MnCoW2O8 in P2, -0.75% uniaxial strain along [001] / PBEsol / lattice constant a 4.641 Å / lattice constant b 5.684 Å / lattice constant c 4.906 Å / density 7.821 g/cm³ / mean distance to the nearest neighbour 1.892 Å / shortest distance from O to its first shell of neighbours 1.817 Å
Ti2AlO4 in Fd-3m, under an applied pressure of 3 GPa / PBEsol / lattice constant a 8.234 Å / density 4.444 g/cm³ / mean distance to the nearest neighbour 1.847 Å / shortest distance from Al to its first shell of neighbours 1.757 Å / longest distance from Al to its first shell of neighbours 1.757 Å / change in volume -1.288 %
YScO3 in R-3c / r2SCAN / lattice constant a 5.647 Å / lattice constant c 13.61 Å / density 4.822 g/cm³ / mean distance to the nearest neighbour 2.106 Å / shortest distance from O to its first shell of neighbours 2.086 Å / longest distance from O to its first shell of neighbours 2.184 Å; vs experiment: YScO3 (perovskite, Pnma): density 4.931 g/cm³ (from unit-cell volume)
θ-CuGa2, uniaxial strain ∥ [110]: +1% / PBE / lattice constant a 2.870 Å / lattice constant c 5.854 Å / density 6.993 g/cm³ / mean distance to the nearest neighbour 2.562 Å / shortest distance from Ga to its first shell of neighbours 2.536 Å / longest distance from Ga to its first shell of neighbours 2.870 Å; vs experiment: unstrained CuGa2 (tetragonal, P4/mmm): a = 2.83, c = 5.84 Å (3-atom cell)